crystal; symmetry; case; theory; remark; result
the aqueous cleavage of the Sc-N bond of Sc(OH)2(H2O)-NHSc(OH)2(H2O) (a cluster model of ScN) by HCl; -; 3 further explicit waters, etchant at 1 mol/L, its parts already together, a path on which the metal first binds the new group; LC-ωPBE-D3(BJ)/SMD//B3LYP-D4; "this method missed its lab check; the metal has fewer neighbors than in many solids, so may react far more easily than its film; the metal may hold too few waters; ωB97M-V's barriers on metals are below measured ones; forms with a further bridge, which can be much lower, were left out"; log10 of the Eyring rate per bond in s⁻¹ (25 °C, 1 mol/L of preassociated etchant) 1.5
Mo interstitial in a-ZrO2; -; ground-state site in each structural model, averaged over models; DD-PBE0 on r²SCAN geometries; "not checked against measurements; a learned potential made the glass; charge or spin leaves the guest in some cells"; transition level above valence band (+3/+2) 4.06 eV
wurtzite ZnO; P63mc; vacancy of Zn next to interstitial H, net spin 1 μB at charge 0 and 0 μB at charge -1; DD-r²SCAN; such values missed their lab check; emission width at 0 K (electron capture at charge 0) 0.46 eV
lateral C diffusion within the coincidence-lattice interface of Ir(111) on Ti-terminated TiN(111); -; 16:13 heterointerface supercell, azimuthal angle 13.9°, misfit strain of 0.8% and 0.8% accommodated in TiN; GGA-PBEsol; "the same calculation in r2SCAN missed its lab check; an idealized interface"; "migration barrier of the interstitial C (along [-101]) 2.71 eV; migration barrier of the interstitial C (along [1-21]) 2.71 eV"
freestanding ZrO2 membrane with (011) faces and 8 cation layers, derived from the polar oIII polymorph (Pca2_1); -; polarized along c, with F⁻ and H⁺ adsorbed on the positive and negative surfaces respectively, each at a coverage of 1 per 38 Å²; HSE06 on r²SCAN+rVV10 geometries; "not checked against measurements; the bare film is only metastable"; energy change from the bare film (per pair of charges put on the faces, taking up HF, negative if favorable) -3.059 eV
non-crystalline In-Ga oxide of metal composition In:Ga = 1:1; -; "Ga atom (bonded to 5 O; 3.43 Å from the defect) at interstitial H (charge -1; as a hydroxyl; nearest metals Ga at 2.4 Å, In at 2.5 Å, In at 2.6 Å, Ga at 3.1 Å and In at 3.2 Å)"; LAK on r²SCAN geometries; "such values missed their lab check; a learned potential made the glass; metals trap two of the electrons, and in HSE06 such forms are almost never as stable as charge +1; includes a lasting rearrangement of the glass"; quadrupole coupling C_Q of ⁷¹Ga 7.7 MHz
h-BN; #194; complex of B-site Si and a B vacancy defect (Si_B–v_B), at the measured lattice, charge 0, atom: Si with 3 N at 1.78 to 1.85 Å and 1 B at 2.00 Å, part of the defect; r²SCAN ΔSCF; "such values missed their lab check; the frozen core may make Si's shifts 10 to 20% too large"; "core-level Si 2p binding-energy shift (relative to Si on B's site at charge +1) -2.02 eV; initial-state part of the Si 2p shift (relative to Si on B's site at charge +1) -1.41 eV; final-state (screening) part of the Si 2p shift (relative to Si on B's site at charge +1) -0.61 eV"
bare Pd(111) substrate; -; ordered monolayer of the amine C12H27N (R-NH2 → RNH2*, R = dodecyl), molecular coverage 4.36 nm⁻², 2 per periodic cell; r²SCAN+rVV10 on rev-vdW-DF2 geometries; "this kind of calculation missed its lab check; r2SCAN+rVV10's magnetism here may be an artefact; such changes were mostly too negative"; change in work function on coating -2.98 eV
(0001)-oriented β-Si3N4 with 6.0 NH2 and 6.0 NH surface species per nm²; -; "band of the wag of NH2 bonded to Hf and Si (mixed with the twist of NH2 bonded to Hf and Si; the highest in wavenumber of 4 such; one mode per cell) at the reacting site after the step N-H* + HfI4 → N-HfI3* + HI, slab model with a cell area of 1.5 nm²"; GGA-PBEsol; "not checked against measurements; the product may have lower forms; rough, from few k-points"; infrared intensity (per cell, summed over both in-plane directions) 310 km/mol
non-crystalline Ga-Zn oxide of metal composition Ga:Zn = 5:1; -; O atom (bonded to 3 Ga at 1.83 to 1.98 Å), quenched, defect-free, sample ID 8; LAK on r²SCAN geometries; "such values missed their lab check; a learned potential made the glass"; quadrupole coupling C_Q of ¹⁷O 5.68 MHz
Ge impurity at the (10-13) symmetric tilt boundary with [1-210] tilt axis in hexagonal close-packed Ru; -; area per solute atom of 0.67 nm²; RPBE; only its sign in r2SCAN was checked against measurements; Rice-Wang change in the work of separation per solute atom (negative if embrittling) (solute left where the cleavage finds it) -1.31 eV
NH-terminated TiN(111) (1 ML of NH on the sites of the next N layer); -; "C atom (in C8H24N4Ta; bonded to 3 H and N; one of 8 alike) of the adsorbed product of the step N-H* + Ta(NMe2)5 → N-Ta(NMe2)4* + HNMe2, adsorbate coverage of 1.08 per nm²"; PBEsol ΔSCF on r²SCAN+rVV10 geometries; "not checked against measurements; an idealized termination; the product may have lower forms; the hole is probably overscreened in this small cell"; core-level C 1s binding-energy shift (relative to C bonded to 3 H and N in gaseous Ta(NMe2)5, after adding the adsorbate-free surface's work function) -1.96 eV
amorphous multicomponent oxide with In, Ga and Zn cations in a mole ratio of 1:1:4; -; Zn atom (bonded to 5 O at 1.96 to 2.27 Å), quenched, defect-free, sample ID 5; LAK on r²SCAN geometries; "such values missed their lab check; a learned potential made the glass"; quadrupole coupling C_Q of ⁶⁷Zn -17.2 MHz
wurtzite GaN; P63mc; Ge on Ga's site next to a vacancy of N, charge +1, spin 1/2, about C3v symmetry, nucleus: Ge with 3 N at 1.92 Å, part of the defect and with the most spin; r²SCAN on HSE06 geometries; the isotropic part lacks core polarization; "isotropic ⁷³Ge hyperfine coupling a -427 MHz; axial ⁷³Ge hyperfine coupling b (A∥ = a + 2b) -13.4 MHz"
ferroelectric orthorhombic HfO2; -; complex of Hf-site Ti and a H interstitial (Ti_Hf–H_i), charge -3, spin 1, about C1 symmetry, nucleus: Hf with 7 O at 2.04 to 2.28 Å, 3.51 Å from the atom with the most spin; DD-PBE0 on HSE06 geometries; the electron may be partly the host's own; net spin on the atom (in its Voronoi cell) 0.002 electrons
Pd2Si; P-62m; Re on Pd's site, the lowest of the inequivalent sites, rich limits set by the pure elements or spontaneous vacancies, ignoring other compounds; r²SCAN; not checked against measurements; "solution energy (Pd-rich, Re from bulk Re) 2.22 eV; solution energy (Si-rich, Re from bulk Re) 1.18 eV"
WSSe/WSSe bilayer (AbA BcB, bottom layer S-W-Se, top layer Se-W-S, both read upward); -; layers pressed together at 1 GPa, registry given from bottom to top, anions as capital letters; HSE06 on r²SCAN+rVV10 geometries; not checked against measurements; "splitting of the top two valence bands at K 57 meV; mean electrostatic potential at the upper layer's atoms minus the lower's -43.4 mV"
4H-SiC; P63mc; P on C's site next to interstitial C, on the hexagonal site of C, net spin 1 μB at charge 0 and 0 μB at charge -1; r²SCAN; such energies were too low in their lab check; "vertical emission energy if radiative (electron capture at charge 0) 0.34 eV; vertical photoionization energy (electron release from charge -1) 1.08 eV; vertical emission energy if radiative (hole capture at charge -1) 1.53 eV; vertical photoionization energy (hole release from charge 0) 2.26 eV"
Mg and Ge co-doped wurtzite AlN (16.7% and 16.7% of cation sites, respectively); -; σ = 0, Al32Mg8Ge8N48 SQS (one configuration), homogeneous P reversal, wurtzite → h-BN-like → inverted wurtzite; HSE06 on r²SCAN+rVV10 geometries; -; computed band gap (at the transition state) 3.1 eV
GB diffusion of Bi in the Σ5 (310)[001] symmetric tilt GB of fcc Rh; -; -; GGA-PBEsol; the same calculation in r2SCAN missed its lab check; segregation energy from its most stable site in bulk Rh (negative if bound) -1.27 eV
Ge,Sn-codoped polar orthorhombic ZrO2 (Pca2₁) with 3.12% Ge and 3.12% Sn on the cation sites; -; stress-free cell, one SQS of composition Zr30GeSnO64, uniform +P to -P reversal, polar ↔ spacer layers; r²SCAN; "not checked against measurements; the band's highest image may be no saddle"; switching barrier 23.1 meV per formula unit
cubic diamond (C); -; substitutional Ag (Ag_C), spin magnetic moments of 1 and 2 μB in charge states +2 and +1, respectively; HISS; "the spin is unsure; this method missed its lab check"; "transition level above valence band (+2/+1) 0.50 eV; transition level below conduction band (+2/+1) 5.52 eV"
Ge-I; -; Cr interstitial (Cr_i), at the measured lattice, charge +1, spin 5/2, about Td symmetry, nucleus: Ge with 4 Ge at 2.43 to 2.44 Å, 5.01 Å from the atom with the most spin, mean of 4 alike; r²SCAN on HSE06 geometries; the isotropic part lacks core polarization; "isotropic ⁷³Ge hyperfine coupling a -2.77 MHz; axial ⁷³Ge hyperfine coupling b (A∥ = a + 2b) -0.04 MHz"
amorphous HfO2 film on amorphous InGa3Zn2O8; -; "O vacancy with added 2 H (charge +4; 1.0 Å into the amorphous HfO2 from the interface; nearest its centre are O at 1.5 Å, H at 1.6 Å and O at 1.8 Å) in a stack"; PBEsol on HSE06 geometries; "atoms' shifts narrowly missed their lab check; one small model of the interface; includes a wider rearrangement of the stack; the passivant doesn't stay bonded at the defect"; "initial-state O 1s binding-energy shift caused by the defect (one atom 2.5 Å from the defect's centre) 0.89 eV; initial-state O 1s binding-energy shift caused by the defect (one atom 2.7 Å from the defect's centre) 0.55 eV; initial-state Hf 4f binding-energy shift caused by the defect (one atom 2.9 Å from the defect's centre) 0.57 eV; initial-state O 1s binding-energy shift caused by the defect (one atom 3.3 Å from the defect's centre) 0.88 eV; initial-state O 1s binding-energy shift caused by the defect (one atom 3.5 Å from the defect's centre, the lower in value of 2 sorts there) 0.43 eV; initial-state O 1s binding-energy shift caused by the defect (one atom 3.5 Å from the defect's centre, the higher in value of 2 sorts there) 0.91 eV"
reaction CoCp(CO)2* → Co(CO)2* + (Cp)* on Si-terminated CoSi2(111) precovered with 2.0 (Cp) per nm²; -; periodic surface cell of 1.49 square nanometres; rev-vdW-DF2; "this method missed its lab check on clean surfaces' barriers; the layer rearranges into a higher form than its reference, and a lower one may exist; the search may have missed a lower arrangement of the layer; DFT didn't follow the whole path; the clean surface's value is doubtful"; energy of the transition state less that on the clean surface, both relative to the gas 0.73 eV
Ir(111) surface with a (2×2) overlayer of O in fcc hollows at 0.25 ML coverage; -; band of the C-C stretch of CH2 bonded to C and Ir (one mode per cell) at the reacting site after the step Ru(EtCp)2 → C14H17Ru* + H* (Ru(EtCp)2 dissociates at a C-H bond of an ethyl's CH3), slab model with a cell area of 1.0 nm²; rev-vdW-DF2; "not checked against measurements; the product may have lower forms"; infrared intensity (per cell, field normal to the surface) 0.3 km/mol
silicon vacancy near the interface of pseudomorphic silicon on Si0.75Ge0.25(001); -; 2.0 Å into the Si from interface 1, at a site bonded to 4 Si; HSE06; "one site in one model; one charge is only metastable; a nearby site is lower; a lower state of another sort isn't counted; this method missed its lab check"; "vertical level above valence band of Si0.75Ge0.25 (charge +1 to 0) 0.08 eV; relaxation energy after the vertical transition (charge +1 to 0) 0.15 eV; mass-weighted displacement ΔQ between the charge states (+1/0) 5.6 amu^½ Å"
zinc-blende InP; #216; antisite In on the P sublattice (In_P), charge +2, spin 1, about C3v symmetry, nucleus: In with 4 P at 2.54 to 2.57 Å, 6.49 Å from the atom with the most spin, mean of 6 alike; HSE06; "the ground state is unsure; the isotropic part lacks core polarization"; "principal ¹¹⁵In hyperfine value (smallest in size) 15.2 MHz; principal ¹¹⁵In hyperfine value (middle in size) 15.7 MHz; principal ¹¹⁵In hyperfine value (largest in size) 25.4 MHz"
low-cristobalite SiO2(101) carrying 4.9 single (Q³) SiOH groups per 100 Å²; -; "reaction O-Zr(NEtMe)3* + H2O + H2O → O-Zr(NEtMe)2(OH)* + HNEtMe + H2O (co-reactant's ligand exchange; following O-H* + Zr(NEtMe)4 → O-Zr(NEtMe)3* + HNEtMe; the grafted Zr is bonded to one O and one OH of the surface), computational cell spanning 1.63 nm^2"; RPBE//r²SCAN+rVV10; "not checked against measurements; other bonds change too"; "reaction energy (from the separated reactants to the separated products) -2.13 eV; reaction energy (from the separated reactants to the adsorbed products, before desorption) -1.34 eV; desorption energy of both gaseous products -0.80 eV"
amorphous-phase Hf2Si2O5N2; -; reaction Hf-O + HBr → Hf-Br + H-O of one molecule with one Hf-O bond, at one reaction site screened for a low transition-state energy, with a 2.01 Å bond, first shell of attacked Hf: 5 O and 1 N, of leaving O: 1 Si and 2 Hf at 94° and 162° from that bond; r²SCAN on r²SCAN+rVV10 geometries; "the same calculation in r2SCAN+rVV10 missed its lab check on reaction energies; a learned potential made the glass; other bonds change too; the search is unsure in glasses with a metal; the molecule falls apart with no barrier"; reaction energy (from the free gas and the empty glass, negative if favourable) 0.56 eV
alpha-Al2O3; -; complex of Al-site Ga and Al-site Hf (Ga_Al–Hf_Al), ground-state structure at each charge state q; HSE06; not checked against measurements; "lowest principal value of the elastic dipole (positive if it expands the crystal) (charge +1, Fermi level at the valence band top) 20.1 eV; middle principal value of the elastic dipole (positive if it expands the crystal) (charge +1, Fermi level at the valence band top) 20.1 eV; highest principal value of the elastic dipole (positive if it expands the crystal) (charge +1, Fermi level at the valence band top) 23.4 eV"
an intermediate of the gas-phase silylation ZrF4 + SiHCl3 → Zr(SiCl3)F3 + HF; -; singlet, whose only reacting bonds are the old Zr-F and the new H-F; ωB97X-D3(BJ); -; "H-F distance (bond that the reaction forms) 0.97 Å; H-F Mayer bond order (bond that the reaction forms) 0.81"